Computed values

4H SiC (11-20) covered by ZnGeN2 (010) | r2SCAN+rVV10 | work of separation 4.71 J/m² | shortest distance across 1.73 Å | interface dipole -0.689 eV
La2O2Te (102) covered by LuS (100) | r2SCAN+rVV10 (remark: this method failed a lab check: work of separation) | work of separation 0.662 J/m²